First-principles data

The (001) surface of Fe2Ni3 [Immm] (6.3 Å film) was studied in PBE, where its average distance from each atom to its closest neighbor equals 2.445 Å, its extent of the slab's atomic coordinates along the surface normal equals 4.902 Å and its shortest interatomic distance equals 2.444 Å.
Within PBEsol, the orthorhombic CuZnO2(110) surface [Pmma, no. 51] (3.9 Å film) is found to have an average distance from each atom to its closest neighbor of 1.927 Å, an extent of the slab's atomic coordinates along the surface normal of 1.397 Å and a shortest interatomic distance of 1.886 Å.
Within PBE, the rhombohedral BeGeAs2(11-20) surface [R3m, no. 160] (5.8 Å film) is found to have an average distance from each atom to its closest neighbor of 2.297 Å, an extent of the slab's atomic coordinates along the surface normal of 4.319 Å and a shortest interatomic distance of 2.200 Å.
Within PBEsol, the rhombohedral gallium mononitride(11-20) surface [R-3m, no. 166] (7.9 Å film) is found to have an average distance from each atom to its closest neighbor of 1.683 Å, an extent of the slab's atomic coordinates along the surface normal of 6.641 Å and a shortest interatomic distance of 1.305 Å.
Within PBE, the (100) surface of TiSiO4 [Cmmm] (15.7 Å film) is found to have an average distance from each atom to its closest neighbor of 1.805 Å, an extent of the slab's atomic coordinates along the surface normal of 15.17 Å and a shortest interatomic distance of 1.689 Å.
An ultrathin sheet of monoclinic W2MoS5Te [Cm, no. 8] (2 layers) was studied in PBE+D3(BJ), where its average distance from each atom to its closest neighbor equals 2.435 Å, its z_max − z_min of the atomic positions equals 9.893 Å and its mean interlayer d-spacing equals 6.318 Å.
Within PBEsol, the cubic TiNbRu2(110) surface [Fm-3m, no. 225] (4.4 Å film) is found to have an average distance from each atom to its closest neighbor of 2.533 Å, an extent of the slab's atomic coordinates along the surface normal of 2.170 Å and a shortest interatomic distance of 2.532 Å.
the orthorhombic ordered BaSi1.5Ge0.5(010) surface [Imm2, no. 44] (9.4 Å film) was studied in PBEsol, where its average distance from each atom to its closest neighbor equals 2.661 Å, its extent of the slab's atomic coordinates along the surface normal equals 7.190 Å and its shortest interatomic distance equals 2.325 Å.
Within PBE, the (100) surface of Cu3Se2 [P-421m] (6.4 Å film) is found to have an average distance from each atom to its closest neighbor of 2.348 Å, an extent of the slab's atomic coordinates along the surface normal of 6.058 Å and a shortest interatomic distance of 2.320 Å.
Within PBE+D3(BJ), an ultrathin sheet of rhombohedral ordered InSe0.5S0.5 [R3m, no. 160] (3 layers) is found to have an average distance from each atom to its closest neighbor of 2.593 Å, a z_max − z_min of the atomic positions of 21.62 Å and a mean interlayer d-spacing of 8.172 Å.
The (110) surface of InN [F-43m] (3.6 Å film) was studied in PBE, where its average distance from each atom to its closest neighbor equals 2.066 Å, its extent of the slab's atomic coordinates along the surface normal equals 1.819 Å and its shortest interatomic distance equals 2.066 Å.
Within PBEsol, the rhombohedral magnesium germanium nitride(11-20) surface [R3m, no. 160] (8.0 Å film) is found to have an average distance from each atom to its closest neighbor of 1.857 Å, an extent of the slab's atomic coordinates along the surface normal of 6.896 Å and a shortest interatomic distance of 1.727 Å.
The (001) surface of C49 HfSi2 [Cmcm] (3.6 Å film) was studied in PBEsol, where its average distance from each atom to its closest neighbor equals 2.498 Å, its extent of the slab's atomic coordinates along the surface normal equals 2.119 Å and its shortest interatomic distance equals 2.382 Å.
Within PBE, the orthorhombic TiNbGe4(110) surface [F222, no. 22] (4.4 Å film) is found to have an average distance from each atom to its closest neighbor of 2.547 Å, an extent of the slab's atomic coordinates along the surface normal of 3.886 Å and a shortest interatomic distance of 2.531 Å.
Within PBEsol, the trigonal ordered Cd0.5Mg0.5Te(11-20) surface [P3m1, no. 156] (6.9 Å film) is found to have an average distance from each atom to its closest neighbor of 2.748 Å, an extent of the slab's atomic coordinates along the surface normal of 4.968 Å and a shortest interatomic distance of 2.720 Å.
Within PBEsol, the orthorhombic VPtNi(100) surface [Imm2, no. 44] (4.0 Å film) is found to have an average distance from each atom to its closest neighbor of 2.419 Å, an extent of the slab's atomic coordinates along the surface normal of 2.701 Å and a shortest interatomic distance of 2.210 Å.
the orthorhombic VWN2(100) surface [Imm2, no. 44] (7.0 Å film) was studied in PBEsol, where its average distance from each atom to its closest neighbor equals 2.038 Å, its extent of the slab's atomic coordinates along the surface normal equals 5.415 Å and its shortest interatomic distance equals 1.965 Å.
the orthorhombic Fe2CoNi(100) surface [Pmma, no. 51] (7.0 Å film) was studied in PBEsol, where its average distance from each atom to its closest neighbor equals 2.441 Å, its extent of the slab's atomic coordinates along the surface normal equals 5.256 Å and its shortest interatomic distance equals 2.431 Å.
A sheet of MoSeTe [Cm] (2 layers) was studied in rev-vdW-DF2, where its average distance from each atom to its closest neighbor equals 2.606 Å, its z_max − z_min of the atomic positions equals 10.35 Å and its mean interlayer d-spacing equals 6.721 Å.
the trigonal BGaAlSb3(11-20) surface [P3m1, no. 156] (6.2 Å film) was studied in PBEsol, where its average distance from each atom to its closest neighbor equals 2.380 Å, its extent of the slab's atomic coordinates along the surface normal equals 5.165 Å and its shortest interatomic distance equals 1.684 Å.
Within PBEsol, the L12 ScIn3(111) surface (5.1 Å film) is found to have an average distance from each atom to its closest neighbor of 2.994 Å, an extent of the slab's atomic coordinates along the surface normal of 2.823 Å and a shortest interatomic distance of 2.994 Å.
Within PBEsol, a (11-20) film of CdZnTe2 (about 9 Å thick ({110} on the underlying cubic axes), with Se for the outermost Te) is found to have an average distance from each atom to its closest neighbor of 2.564 Å, a z_max − z_min of the atomic positions of 6.973 Å and a substituent–host nearest-neighbor distance in the film of 2.403 Å.
Within PBEsol, the monoclinic CdAl2SnSb4(010) surface [Cm, no. 8] (6.7 Å film) is found to have an average distance from each atom to its closest neighbor of 2.698 Å, an extent of the slab's atomic coordinates along the surface normal of 5.327 Å and a shortest interatomic distance of 2.649 Å.
the monoclinic Hg6SeTe5(010) surface [Cm, no. 8] (20.5 Å film) was studied in PBEsol, where its average distance from each atom to its closest neighbor equals 2.739 Å, its extent of the slab's atomic coordinates along the surface normal equals 18.74 Å and its shortest interatomic distance equals 2.612 Å.
Within PBEsol, the orthorhombic TiVSi4(010) surface [Amm2, no. 38] (8.6 Å film) is found to have an average distance from each atom to its closest neighbor of 2.448 Å, an extent of the slab's atomic coordinates along the surface normal of 7.261 Å and a shortest interatomic distance of 2.386 Å.
The (001) surface of LiGe [I41/amd] (11.4 Å film) was studied in PBEsol, where its average distance from each atom to its closest neighbor equals 2.686 Å, its extent of the slab's atomic coordinates along the surface normal equals 9.970 Å and its shortest interatomic distance equals 2.624 Å.
Within PBEsol, the (001) surface of BaNi2As2 [C2/m] (11.7 Å film) is found to have an average distance from each atom to its closest neighbor of 2.481 Å, an extent of the slab's atomic coordinates along the surface normal of 10.66 Å and a shortest interatomic distance of 2.255 Å.
Within PBEsol, the (100) surface of MnP-type NiSi [Pnma] (10.2 Å film) is found to have an average distance from each atom to its closest neighbor of 2.264 Å, an extent of the slab's atomic coordinates along the surface normal of 9.209 Å and a shortest interatomic distance of 2.227 Å.
the antifluorite dilithium sulfide(111) surface [Fm-3m, no. 225] (16.5 Å film) was studied in PBE, where its average distance from each atom to its closest neighbor equals 2.462 Å, its extent of the slab's atomic coordinates along the surface normal equals 14.58 Å and its shortest interatomic distance equals 2.425 Å.
Within PBEsol, the trigonal ordered Cd0.5Hg0.5Se0.25Te0.75(11-20) surface [P3m1, no. 156] (4.5 Å film) is found to have an average distance from each atom to its closest neighbor of 2.674 Å, an extent of the slab's atomic coordinates along the surface normal of 2.926 Å and a shortest interatomic distance of 2.553 Å.
the trigonal SrCd2P2(0001) surface [P-3m1, no. 164] (7.3 Å film) was studied in PBE, where its average distance from each atom to its closest neighbor equals 2.711 Å, its extent of the slab's atomic coordinates along the surface normal equals 4.992 Å and its shortest interatomic distance equals 2.590 Å.
The (110) surface of Ga2Cu [Fm-3m] (8.1 Å film) was studied in PBEsol, where its average distance from each atom to its closest neighbor equals 2.509 Å, its extent of the slab's atomic coordinates along the surface normal equals 6.253 Å and its shortest interatomic distance equals 2.492 Å.